Simulation summary

When Ba(SCN)Cl in P2_1/m, No. 11 is calculated with r²SCAN, the stiffness coefficient c46 is 1.1 GPa.